Calculated properties

## CoCdO₂ [Pmmm, No. 47], cell parameters taken from CdMnO₂
DFT-PBEsol results
density of states within about 0.4 eV of the Fermi level: 0.838 states/eV per atom
largest spin moment on one atom: 2.488 μB

## TiSiC₂ [P3m1, No. 156]
DFT-PBE results
hole mass (harmonic mean over directions): 1.519 m_e

## antifluorite Na2Se [Fm-3m], +2% uniaxial strain along [001], other dimensions held
DFT (LDA) results
energy relative to the unstrained cell: 1.560 meV/atom
uniaxial stress, positive in tension: 1.007 GPa

## orthorhombic perovskite magnesium metagermanate
SevenNet-l3i5 (machine-learned potential) results
lowest optical phonon at the zone centre (negative if imaginary): -60.94 cm⁻¹

## FeLa₂NaO₆ [R-3, No. 148], +2% biaxial (11-20) strain at constant perpendicular cell length
LAK results
net magnetic moment: 0.3 μB/atom

## NbTa₅C₃ [Cm, No. 8], biaxially strained by -1% in the (100) plane
DFT (r2SCAN) results
volume: 14 Å³/atom

## SnGe₃Se₂Te₂ [Pm, No. 6], biaxially strained by -1% in the (001) plane
rev-vdW-DF2 results
volume: 27 Å³/atom

## GeScInSe₄ [I-4m2, No. 119], biaxially strained by +1% in the (001) plane
PET-MAD-S 1.6 (machine-learned potential) results
volume: 25 Å³/atom

## ordered Sn₀.₇₅Ge₀.₂₅O₂ [Cm, No. 8]
MACE-MPA-0+D3(BJ) (machine-learned potential) results
formation energy: -1.7 eV/atom

## Ga₂In₄P₃As₃ [Cm, No. 8], uniaxially strained by -2% along [001]
PET-OMat-S (machine-learned potential) results
energy relative to the unstrained cell: 1.723 meV/atom
uniaxial stress, positive in tension: -1.057 GPa

## NbCrN₂ [R-3m, No. 166], under 10 GPa pressure
DFT-PBEsol results
density of states within about 0.2 eV of the Fermi level: 0.485 states/eV per atom
mean Fermi velocity: 5.158 10⁵ m/s
spin polarisation near the Fermi level: -3.07 %
largest spin moment on one atom: 1.668 μB

## hexagonal diamond Si [P63/mmc], -2.25% biaxial strain in the (0001) plane, other dimensions held
DFT (r2SCAN) results
energy relative to the unstrained cell: 16.99 meV/atom
mean in-plane stress, positive in tension: -6.253 GPa